Simulation summary

With r2SCAN meta-GGA, we obtain for Pt8ZnAl2 (space group #12) an E_form of -0.58 eV/atom.

Calculations on lutetium oxybromide (LuOBr) (space group #129) with r²SCAN+rVV10 yield an E_form of -3.18 eV/atom.

With r²SCAN+U+rVV10, we obtain for TlMnScBr6 (space group #163) an E_form of -1.48 eV/atom.

With r2SCAN meta-GGA, we obtain for ZrMnFeP2 (space group I-4m2) an E_form of -0.77 eV/atom.

Calculations on CuCl5 (space group #10) with r²SCAN+rVV10 yield an E_form of -0.40 eV/atom.

With r2SCAN meta-GGA, we obtain for ScZr3Ni2 (space group #26) an E_form of -0.26 eV/atom.

With r2SCAN meta-GGA, we obtain for YMgIr2Ga2 (space group P-3m1) an E_form of -0.73 eV/atom.

Calculations on Rh5Cu2GaB2 (space group P4/mbm) with r2SCAN meta-GGA yield an E_form of -0.32 eV/atom.

Calculations on NbCoRuIr (space group #47) with r2SCAN meta-GGA yield an E_form of -0.31 eV/atom.

Calculations on Pt15CuZn4 (space group #123) with r2SCAN meta-GGA yield an E_form of -0.32 eV/atom.

Calculations on Y2Sc2Si2N (space group #139) with r2SCAN meta-GGA yield an E_form of -1.23 eV/atom.

With r2SCAN meta-GGA, we obtain for CrNi5 (space group P-62m) an E_form of 0.06 eV/atom.

Calculations on Sr2GaSi2 (space group C2/m) with r2SCAN meta-GGA yield an E_form of -0.48 eV/atom.

Calculations on PdPtF6 (space group #14) with r2SCAN meta-GGA yield an E_form of -1.51 eV/atom.

Calculations on Sr3La2N4 (space group #12) with r2SCAN meta-GGA yield an E_form of -1.00 eV/atom.

Calculations on Ag6CdF12 (space group #148) with r2SCAN meta-GGA yield an E_form of -1.44 eV/atom.